crystal	method	d$_{TS}$(Ru-Cl), breaking bond [angstrom]	transition-state Al–Cl distance for the bond being formed [angstrom]	absolute value of the transition-state imaginary frequency, frozen slab [cm^-1]	q$_{Bader}$(ads) at the TS [e]	zero-point energy contribution to the forward activation barrier [eV]
reaction Al(C2H5)2* + RuCl4* → Al(C2H5)2Cl* + RuCl3* on the Al/Ru-terminated RuAl(110) surface	rev-vdW-DF2	2.73	2.56	111	-1.32	-0.06